Computed values

Compound, Symmetry, Case, Theory, Remark, Result
"fluorinated anatase TiO2(001), with 4.7 terminal F per nm²", -, "recoil ejection of Ti from the surface, Ti knocked outward at 0° to the surface normal, starting 1.67 Å below the highest atom, 5 Ti-O bonds to the substrate, 1.28 nm² supercell at 0 K", r²SCAN, not checked against measurements; the free atom's calculated spin isn't the real one's, energy required to fully detach neutral Ti without re-optimisation of any atomic positions 21.83 eV
"wz-AlN:Zn,Ge with 8.33% Zn and 8.33% Ge as percentages of all cation sites", -, "zero stress, one Al40Zn4Ge4N48 SQS supercell, coherent switching path through the planar layered-hexagonal structure", GGA-PBEsol, the same calculation in r2SCAN+rVV10 missed its lab check; real films switch at far lower fields, "Ec (intrinsic, max. path slope, forward) 29.4 MV/cm; backward intrinsic coercive field (maximum-slope estimate from the switching path) 29.9 MV/cm"
Mo, No. 229, "Al-Ti complex formed by replacing two Mo atoms with one Al and one Ti, 108-atom host supercell", RPBE on rescaled r2SCAN geometries, the same calculation in r2SCAN missed its lab check on indium's pairs in Cu and Ag, Eb of the most stable configuration found (Eb > 0 for attraction) -0.011 eV
ordered Hf0.5Zr0.5O2, No. 7, "W(Hf)–Si(Hf) complex, polar orthorhombic phase, Hf and Zr in alternate (001) planes, charge 0, spin 1, about C1 symmetry, nucleus: Zr with 7 O at 2.06 to 2.26 Å, 3.35 Å from the atom with the most spin", DD-PBE0 on HSE06 geometries, hardly checked against measurements for such a metal; the isotropic part is numerically unsure by about 3 MHz; the isotropic part lacks core polarization, isotropic hyperfine parameter a for zirconium-91 -8.83 MHz